{"compound": "AcF₂I", "space_group": "No. 164", "system": "-0.8% uniaxial strain along [1-100]", "method": "r²SCAN+D3(BJ)", "theoretical band gap E_g [eV]": 4.83}
{"compound": "YAgSe₂", "space_group": "No. 19", "method": "DD-r²SCANH", "theoretical band gap E_g [eV]": 2.33}
{"compound": "rock salt GeTe", "method": "r²SCAN+rVV10", "remark": "doubtful: the gap is so narrow that the bands may be crossed or inverted", "theoretical band gap E_g [eV]": 0.11, "observed": "GeTe (amorphous): optical gap = 0.7 eV (298 K, Tauc extrapolation, optical absorption)"}
{"compound": "Mo₃Nb₃Pt₂", "space_group": "No. 155", "method": "HSE06", "theoretical band gap E_g [eV]": 0.00}